DFT results

* isolated slab with 6 metal-atom layers built from bulk P42/nmc Hf0.5Zr0.5O2 in the (101) orientation, indexed on a 3.6 × 3.6 × 5.2 Å cell, Hf and Zr in alternate planes, bare, doped with 1 Sr for Hf and 1 O vacancy per 45 Å² cell, dopants in the outermost cation layer: r2SCAN+rVV10 (remark: not checked against measurements; the doped film is only metastable) solution energy E_sol referenced to NaCl-type SrO and monoclinic HfO2 -1.892 eV per Sr, change in vacuum-level discontinuity on dopant incorporation (surface near the dopants minus remote surface) -0.26 eV